| Crystal | Space group | System | Theory | Remark | Maximum atomic displacement in the host lattice [Å] |
|---|---|---|---|---|---|
| Engel's salt (KMgH$_{9}$C$_{2}$O$_{10}$) | - | neutral point defect O$_{\mathrm{i}}$, 46-atom host supercell | DFT (PBEsol) | - | 0.502 |
| Ba$_{2}$Pt$_{6}$GaAs | No. 166 | neutral point defect Ga$_{\mathrm{i}}$, 30-atom host supercell | r2SCAN meta-GGA | - | 1.291 |
| Ga$_{2}$Al$_{5}$P$_{7}$ | No. 44 | neutral point defect Al$_{\mathrm{i}}$, 28-atom host supercell | DFT (PBEsol) | - | 0.136 |
| NiSeO$_{3}$ | No. 62 | neutral point defect V$_{\mathrm{O}}$ (3-fold site), 40-atom host supercell | HSE06 hybrid DFT | not the ground state | 0.175 |
| Y$_{3}$IrPtAgIn$_{3}$ | No. 143 | neutral point defect In$_{\mathrm{i}}$, 27-atom host supercell | r2SCAN meta-GGA | - | 3.220 |
| Pd$_{2}$CuAl$_{3}$ | No. 164 | neutral point defect O$_{\mathrm{i}}$, 36-atom host supercell | DFT (PBEsol) | - | 0.479 |
| Cs2RbScAt6 | Fm-3m | neutral Sc interstitial, 30-atom cell | r2SCAN meta-GGA | - | 0.992 |
| ordered Zr$_{0.5}$Ti$_{0.5}$TaSi$_{4}$ | No. 38 | neutral point defect H$_{\mathrm{i}}$, 36-atom host supercell | r2SCAN meta-GGA | - | 0.110 |
| In6N5As | Cm | neutral H interstitial, 36-atom cell | r2SCAN meta-GGA | - | 0.606 |
| Cd3SSeTe | Pm | neutral Te interstitial, 24-atom cell | HSE06 hybrid DFT | - | 1.251 |
| AgNCO | No. 63 | neutral point defect Ag$_{\mathrm{i}}$, 32-atom host supercell | r2SCAN+D3(BJ) | - | 1.477 |
| Pd$_{2}$In | No. 12 | neutral point defect B$_{\mathrm{i}}$, 36-atom host supercell | r2SCAN meta-GGA | - | 0.289 |
| Co$_{2}$Al$_{3}$Si | No. 227 | neutral point defect C$_{\mathrm{i}}$, 24-atom host supercell | r2SCAN meta-GGA | - | 0.070 |
| Zr$_{2}$TiMo$_{3}$N$_{6}$ | No. 149 | neutral point defect V$_{\mathrm{N}}$, 36-atom host supercell | r2SCAN meta-GGA | doubtful: the cells may differ in a second way, such as a distortion that only some of them made, so their differences needn't come from the stated change | 0.190 |
| Sr2Pd4AuGa3 | P-4m2 | neutral Au interstitial, 30-atom cell | r2SCAN meta-GGA | doubtful: a label or description may not fit the structure that was computed | 3.110 |
| Ga$_{5}$AlN$_{6}$ | No. 6 | neutral point defect O$_{\mathrm{i}}$, 24-atom host supercell | r2SCAN meta-GGA | - | 0.612 |
| Ga$_{2}$Al$_{3}$BAs$_{6}$ | No. 8 | neutral point defect Ga$_{\mathrm{i}}$, 72-atom host supercell | r2SCAN meta-GGA | - | 1.153 |
| MgAu$_{8}$Al$_{2}$ | No. 2 | neutral point defect Mg$_{\mathrm{i}}$, 33-atom host supercell | r2SCAN meta-GGA | - | 2.699 |
| ordered Sn$_{1.5}$Si$_{2.5}$Ge$_{3}$C | No. 1 | neutral point defect H$_{\mathrm{i}}$, 32-atom host supercell | r2SCAN meta-GGA | - | 1.249 |
| K2NaCdF6 | I4/m | neutral H interstitial, 30-atom cell | r2SCAN meta-GGA | - | 0.553 |
| Zr$_{5}$Si$_{3}$N | No. 162 | neutral point defect V$_{\mathrm{Zr}}$ (17-fold site), 54-atom host supercell | r2SCAN meta-GGA | - | 0.220 |
| KCu$_{2}$TaSe$_{4}$ | No. 6 | neutral point defect O$_{\mathrm{i}}$, 32-atom host supercell | r2SCAN meta-GGA | - | 0.871 |
| Ag2MnGeS4 | I-4 | neutral Cu interstitial, 32-atom cell | r2SCAN meta-GGA | - | 0.266 |
| GdPd2O4 | I41/a | neutral C interstitial, 28-atom cell | DFT (PBEsol) | - | 1.024 |
| BaMgAu$_{2}$Zn$_{2}$ | No. 12 | neutral point defect O$_{\mathrm{i}}$, 24-atom host supercell | r2SCAN meta-GGA | - | 0.182 |
| Hf$_{3}$Rh$_{4}$In | No. 166 | neutral point defect O$_{\mathrm{i}}$, 32-atom host supercell | r2SCAN meta-GGA | - | 0.540 |
| MgLa2Pd2 | P4/mbm | neutral O interstitial, 30-atom cell | r2SCAN meta-GGA | - | 0.192 |
| ordered HfS$_{1.5}$Se$_{0.5}$ | No. 6 | neutral point defect Se$_{\mathrm{i}}$, 24-atom host supercell | r2SCAN+D3(BJ) | - | 1.166 |
| Sb$_{6}$Se$_{4}$Te$_{5}$ | No. 2 | neutral point defect H$_{\mathrm{i}}$, 30-atom host supercell | r2SCAN+D3(BJ) | - | 0.263 |
| Nb$_{8}$RhCo$_{2}$Sb$_{4}$ | No. 121 | neutral point defect Rh$_{\mathrm{Nb}}$, 30-atom host supercell | r2SCAN meta-GGA | - | 0.070 |
| Sn$_{2}$Ge$_{5}$C | No. 6 | neutral point defect C$_{\mathrm{i}}$, 32-atom host supercell | r2SCAN meta-GGA | - | 0.618 |
| Ti$_{2}$In$_{2}$N | No. 166 | neutral point defect N$_{\mathrm{i}}$, 35-atom host supercell | r2SCAN meta-GGA | - | 0.267 |